Calculated properties

With r²SCAN, we obtain for Pt2AuIn (space group I4/mmm) a real permittivity ε′ at 633 nm of -2.5 and an imaginary part of the dielectric constant at a wavelength of 633 nm of 17. Calculations on hexagonal intermetallic Sc2NiAl3 (space group P63/mmc) with r²SCAN yield a nickel electric field gradient (Vzz) of 1.02 ×10²¹ V/m², a Ni-site field-gradient asymmetry parameter of 0.00, a Ni quadrupolar coupling magnitude of 3.98 MHz, a highest Ni NQR frequency of 1.99 MHz, an aluminum electric field gradient (Vzz) of -1.07 ×10²¹ V/m² and an Al-site field-gradient asymmetry parameter of 0.42. Calculations on orthorhombic potassium gadolinium beryllium sulfide (KGdBeS3) (space group Cmcm) with r²SCAN yield a conduction-band effective mass of 1.00 m0. With HSE, we obtain for monoclinic BaCu2(AsO4)2 (space group P21/c) a theoretical energy band gap of 4.13 eV.